Calculated properties

| Compound | Space group | Case | Theory | Remark | Substitutional energy [eV] |
|---|---|---|---|---|---|
| Ti2VFe | P4/mmm | Mn substituting for V, 1 in 8 | OFR2 | doubtful: it includes the strain energy of another functional's geometry | -0.9 |
| Ba2Pt3CuGe4 | C222 | nickel substitutional on platinum (4-fold site), sublattice concentration 1/9 | r²SCAN | - | 1.0 |
| CaScSe2 | P4/mmm | sodium substitutional on calcium, sublattice concentration 1/8 | r2SCAN+SOC | - | 0.9 |
| BaZnP2O7 (barium zinc pyrophosphate) | P-1 | antimony substitutional on zinc, sublattice concentration 1/4 | WC | doubtful: it includes the strain energy of another functional's geometry | 3.3 |
| TiNi2Si3 | I4/mmm | copper substitutional on nickel (5-fold site), sublattice concentration 1/16 | MACE-MPA-0 (machine-learned potential) | - | 1.5 |
| GaAl3N2As2 | P3m1 | germanium substitutional on arsenic (next to 4 Al), sublattice concentration 1/8 | MS2 | doubtful: it includes the strain energy of another functional's geometry | 1.4 |
| MgCdHg2Te4 | P-42m | indium substitutional on cadmium, sublattice concentration 1/4 | PBEsol | - | 0.8 |
| CoCuSn4 | P4/mmm | iron substitutional on copper, sublattice concentration 1/4 | PBEsol | - | 0.1 |
| HfAuAg | P4/nmm | Ga substituting for Au, 1 in 8 | LDA | doubtful: it includes the strain energy of another functional's geometry | 0.6 |
| Mo2S3Se | R3m | arsenic substitutional on selenium (site 1 of 2), sublattice concentration 1/6 | SevenNet-l3i5 (machine-learned potential) | doubtful: it includes the strain energy of another functional's geometry | 0.9 |
| Sn3Si5Ge8 | R3m | antimony substitutional on germanium (site 5 of 8), sublattice concentration 1/24 | BEEF-vdW | doubtful: it includes the strain energy of another functional's geometry | 0.7 |
| Pt9Pd2Sb | P4/mmm | Ag substituting for Pd, 1 in 8 | PBEsol | - | 0.1 |
| wurtz-stannite Ag2CdSiS4 | - | bismuth substitutional on sulfur (site 1 of 3), sublattice concentration 1/16 | MACE-MPA-0+D3(BJ) (machine-learned potential) | - | 2.3 |
| Sc3AlO6 | Cmc21 | nitrogen substitutional on oxygen (site 2 of 4), sublattice concentration 1/24 | SOGGA11 | doubtful: it includes the strain energy of another functional's geometry | 5.1 |
| ScPS4 (scandium thiophosphate) | - | tin substitutional on scandium in a sheet, sublattice concentration 1/6 | LDA | doubtful: it includes the strain energy of another functional's geometry | 4.8 |
| Ba3SeO6 | R-3 | cesium substitutional on barium (6-fold site), sublattice concentration 1/9 | r²SCAN | doubtful | 5.1 |